Simulation summary

compound & symmetry & case & functional & result & experimental value \\
\hline
AuBi & P6₃/mmc & - & PET-OMat-S (machine-learned potential) & volume 26.3 Å³/atom & - \\
Ti₂MoGe₂Si₄ & C222 & ε_biax = -1.5% in the (100) plane & r2SCAN & volume 14.0 Å³/atom & - \\
MnCo2In3 & P4/mmm & - & PBEsol & net moment 0.42 μB/atom & - \\
4Hb-TaS₂ & P6₃/mmc & uniaxial strain ∥ [11̄00]: +1.5% & r2SCAN+D3(BJ) & lattice constant c 23.75 Å; density 7.009 g/cm³; mean distance to the nearest neighbour 2.466 Å; shortest distance from S to its first shell of neighbours 2.461 Å; longest distance from S to its first shell of neighbours 2.485 Å; mean transverse strain -0.312 % & unstrained TaS2 (4Hb, P63/mmc): a = 3.332, c = 23.62 Å; unstrained TaS2 (phase not stated): density 6.86 g/cm³ \\